Computed values

Q: What does r²SCAN give for a neutral Si antisite on the Tc site (Si_Tc) in B20 TcSi (32-site supercell)?
A: The density of states N(E) averaged over approximately E_F ± 0.4 eV is 0.598 states/eV per atom.

Q: What does LDA give for a Ge atom occupying a Si lattice site (Ge_Si) (next to 3 Si, 5 Ta and 2 V) in Ta4V2Si5 in C2/c (on 1 of 20 sublattice sites)?
A: The density of states N(E) averaged over approximately E_F ± 0.4 eV is 0.552 states/eV per atom.

Task: estimate the LDA result for C54 titanium disilicide.
Answer: density of states N(E) averaged over approximately E_F ± 0.4 eV 0.370 states/eV per atom

Task: estimate the HSE06 result for Y4PoTe3 in Pm-3m.
Answer: density of states N(E) averaged over approximately E_F ± 0.4 eV 0.602 states/eV per atom, G_VRH 18.15 GPa, E_VRH 49.79 GPa and Poisson's ratio ν_H in the Hill approximation 0.372

Task: estimate the r²SCAN result for an As atom occupying a Ge lattice site (As_Ge) (next to 3 Ge and 1 Sn) in Sn7Ge4Si3 in Cm (on 1 of 12 sublattice sites).
Answer: density of states N(E) averaged over approximately E_F ± 0.4 eV 0.137 states/eV per atom

Q: What does r²SCAN give for a N atom occupying an O lattice site (N_O) (site 3 of 3) in Ag9Ge2O8I in C2/m (on 1 of 16 sublattice sites)?
A: The density of states N(E) averaged over approximately E_F ± 0.4 eV is 0.256 states/eV per atom.

Q: What does HSE06 give for a neutral Ru-site vacancy (V_Ru) (next to 5 Pt and 7 Ru) in Ru5Pt3 in Cmm2 (32-site supercell)?
A: The density of states N(E) averaged over approximately E_F ± 0.4 eV is 0.869 states/eV per atom.

Task: estimate the HSE06+D3(BJ) result for a Sb atom occupying a Se lattice site (Sb_Se) (site 1 of 4) in TaMoS2Se2 in P3m1 (on 1 of 12 sublattice sites).
Answer: density of states N(E) averaged over approximately E_F ± 0.4 eV 0.434 states/eV per atom

Q: What does r²SCAN give for an In atom occupying an Au lattice site (In_Au) in Ca2Pd3AuSi4 in P-4m2 (on 1 of 4 sublattice sites)?
A: The density of states N(E) averaged over approximately E_F ± 0.4 eV is 0.419 states/eV per atom.

Q: What does HSE12 give for neutral interstitial Se (Se_i) in Sn2Pt3S2Se8 in P3m1 (45-site supercell) (remark: doubtful: the average over energy may be far from the value at the Fermi level itself, and can even change the other way)?
A: The density of states N(E) averaged over approximately E_F ± 0.4 eV is 0.042 states/eV per atom.

Q: What does PBEsol give for Zr3Pd5 in P4/mmm?
A: The density of states N(E) averaged over approximately E_F ± 0.4 eV is 0.593 states/eV per atom.

Task: estimate the HSE06 result for a neutral Au-on-La antisite in La2PtAu3Al4 in P-4m2 (30-atom cell).
Answer: density of states N(E) averaged over approximately E_F ± 0.4 eV 0.408 states/eV per atom

Task: estimate the MVS result for a neutral Ni antisite on the Pt site (Ni_Pt) in WPtNi2 in I-4m2 (36-site supercell).
Answer: density of states N(E) averaged over approximately E_F ± 0.4 eV 0.636 states/eV per atom

Task: estimate the LDA result for In2Bi3Sb in P-6m2.
Answer: density of states N(E) averaged over approximately E_F ± 0.4 eV 0.549 states/eV per atom

Task: estimate the r²SCAN result for In3Al2As5 in C2/m.
Answer: density of states N(E) averaged over approximately E_F ± 0.4 eV 0.434 states/eV per atom

Task: estimate the vdW-DF2 result for Au3Ag4In5 in Cm.
Answer: density of states N(E) averaged over approximately E_F ± 0.4 eV 0.285 states/eV per atom